DFT results

crystal  symmetry  case  functional  remark  result
In3GaS4  P3m1  -  PBE+D3(BJ)  -  harmonic average of the effective mass of holes over crystal directions 0.288 mₑ
Sc2YN3  P-3m1  +1% biaxial strain in the (0001) plane  PBE  -  DOS near EF (about ±0.2 eV) 0.019 states/eV per atom
GeZn2PSb  P4mm  at 1.5 GPa  PBE  -  dilatation ΔV/V -2.973 %
MnRbCsCl4  I4mm  spins ferromagnetic  PBE  -  total magnetic moment per atom 0.71 μ_B/atom
MgTa  Pm-3m  -  PBEsol  -  average volume per atom 18.1 Å³ per atom
ordered Mg0.5Cd0.5Cu2O3  Cm  -  CHGNet 0.3.0 (machine-learned potential)  -  lowest q = 0 optical phonon frequency ν_opt (minus sign if imaginary) 58.33 1/cm
Al3YLa2O9  P-3m1  -0.8% uniaxial strain along [11-20]  PBE  -  average volume per atom 10.8 Å³ per atom
GaNbO4  P21/c  -  r2SCAN  doubtful  CBM effective mass 1.04 mₑ
La2PdCoSi4  Amm2  -  PBEsol  -  unit-cell parameter a 6.514 Å; lattice parameter b 3.928 Å; c 11.48 Å; ρ 6.283 g/cm³; mean nearest-neighbour (NN) spacing 2.520 Å; minimum first-shell distance around Pd 2.439 Å
Na2VMoO4  C2/m  -  PBEsol  doubtful  heat of formation -1.92 eV/atom
HfSiO4 (hafnium silicate)  Cmmm  +4.5% shear strain between [010] and [100]  PBE  -  theoretical minimum direct band gap 1.984 eV
AlAgCl2Br2  Cm  -  PBE+D3(BJ)  -  theoretical bandgap 2.43 eV
CaBa2TeO6  I4/m  -  LAK  -  theoretical minimum direct band gap 4.405 eV
Ta5VHf4Si6  P3  -  PBEsol  -  ρ 11.68 g/cm³; mean nearest-neighbour (NN) spacing 2.609 Å; unit-cell parameter a 7.606 Å; c 5.216 Å; average V-site bond length (8 nearest neighbors) 2.619 Å
LiBS2 (lithium metathioborate)  R3m  at 6 GPa  PBE  -  harmonic average of the effective mass of holes over crystal directions 0.796 mₑ
ordered Sc0.75Al0.25N  Cmmm  +1.6% biaxial strain in the (001) plane  PET-OMAD-S (machine-learned potential)  -  lowest q = 0 optical phonon frequency ν_opt (minus sign if imaginary) 136.8 1/cm